Simulation summary

clean W(110), MoCl5 adsorbed on a full inhibitor layer of butanoic acid (bound by nPrCOOH → C4H7O* + O* + ½ H2; 4.0 per nm²), in-plane cell area 1.48 nm²
functional: r2SCAN+rVV10
shortest distance from the molecule's Cl to the surface's W: 2.54 Å
height of the precursor's Mo above the undisturbed layer's top heavy atom: -1.8 Å
net Bader charge of the adsorbed molecule: -0.93 e